Simulation summary

SiGe [Pmma, orthorhombic], Bi_Ge (next to 2 Ge and 2 Si), sublattice concentration 1/16 by DFT (PBEsol) (remark: doubtful: it includes the strain energy of another functional's geometry) → energy of substitution 1.39 eV
6H-carborundum, Al_Si (site 3 of 3), sublattice concentration 1/24 by RPBE (remark: doubtful: it includes the strain energy of another functional's geometry) → energy of substitution 1.54 eV
V3GeN [Cmcm, orthorhombic], O_N, sublattice concentration 1/6 by DFT-LDA (remark: doubtful: it includes the strain energy of another functional's geometry) → energy of substitution -0.62 eV
Sr2NiMoO6 [I4/m], Fe substituting for Ni, 1 in 4 by r2SCAN meta-GGA (remark: doubtful: it includes the strain energy of another functional's geometry) → energy of substitution 0.23 eV
W4SSe7 [Pm, monoclinic], P_Se (site 2 of 7), sublattice concentration 1/14 by rVV10 → energy of substitution 1.04 eV
Mg2GeSiN4 [P21, monoclinic], B_Si, sublattice concentration 1/4 by DFT (PBEsol) → energy of substitution 3.66 eV
SnZrBa2O6 [P4/mmm, tetragonal], Cl_O (next to 1 Sn and 1 Zr), sublattice concentration 1/24 by DFT (PBEsol) → energy of substitution 4.30 eV
Zn2SSe [P-4m2, tetragonal], Al_Zn (next to 4 S), sublattice concentration 1/16 by r2SCAN meta-GGA → energy of substitution 1.23 eV
TaW3Si8 [Fmmm], As substituting for Si (next to 5 Si, 1 Ta and 4 W), 1 in 16 by DFT (PBE) → energy of substitution 0.88 eV
Sc2InN3 [P-3m1], Hf substituting for Sc (site 1 of 2), 1 in 12 by DFT (PBE) (remark: doubtful) → energy of substitution -0.21 eV
beta-hafnium nitride iodide, Y_Hf, sublattice concentration 1/8 by BLYP (remark: doubtful: it includes the strain energy of another functional's geometry) → energy of substitution -0.05 eV
rock-salt hafnium(III) nitride, Nb_Hf, sublattice concentration 1/27 by DFT (PBEsol) (remark: doubtful) → energy of substitution 1.36 eV
Sn3Ge3N8 [Imm2, orthorhombic], Bi_Ge (4-fold site), sublattice concentration 1/6 by DFT (PBEsol) (remark: doubtful) → energy of substitution 1.90 eV
willemite-II Si3N4 [I-43d], C substituting for N, 1 in 16 by WC (remark: doubtful: it includes the strain energy of another functional's geometry) → energy of substitution 3.32 eV
A15 AlV3, Zn_Al, sublattice concentration 1/8 by DFT (PBEsol) → energy of substitution 0.61 eV
ZrHfN2 [Pm, monoclinic], O_N (site 1 of 6), sublattice concentration 1/12 by DFT (PBEsol) → energy of substitution -1.07 eV
rutile titanium(IV) oxide [P42/mnm, tetragonal], Nb_Ti, sublattice concentration 1/8 by DFT (PBE) → energy of substitution 1.26 eV
laitakarite (Bi4Se3) [R-3m], Sb substituting for Bi (next to 6 Se), 1 in 16 by r2SCAN+D3(BJ) (remark: doubtful: it includes the strain energy of another functional's geometry) → energy of substitution 0.46 eV
BiSb5Se3Te6 [P1, triclinic], Cd_Sb (site 5 of 5), sublattice concentration 1/10 by rVV10 → energy of substitution 0.04 eV
WMoGeSi3 [P4mm], Re substituting for Mo, 1 in 4 by r2SCAN meta-GGA → energy of substitution 0.56 eV
Ti6CN5 [P2/m], Pb substituting for Ti (site 2 of 4), 1 in 12 by DFT (PBEsol) (remark: doubtful: it includes the strain energy of another functional's geometry) → energy of substitution 9.31 eV
rock-salt ZrN [Fm-3m], F substituting for N, 1 in 16 by SevenNet-l3i5 (machine-learned potential) → energy of substitution -0.39 eV
AlGaInP3 [Imm2, orthorhombic], Se_P (next to 2 Al and 2 In), sublattice concentration 1/15 by DFT (PBE) → energy of substitution 0.59 eV
SnSb2Te4, Al_Sn in a sheet, in-plane εxx = εyy = +1%, 1/4 substitution by PBE+D3(BJ) (remark: doubtful: it includes the strain energy of another functional's geometry) → energy of substitution 0.47 eV